Within rev-vdW-DF2//r2SCAN+rVV10, SiMe3(NMe2) adsorbed on GaAs(110), with one OH on each top Ga and one H on each top As (coverage 0.74 per nm², reacted: SiC5H16N (with H from the surface, unbound)) (remark: not checked against measurements; the surface is metastable, as it has a lower form; other products may be lower) is found to have an energy of reactive adsorption from the gas phase, negative for exothermic adsorption of -1.45 eV.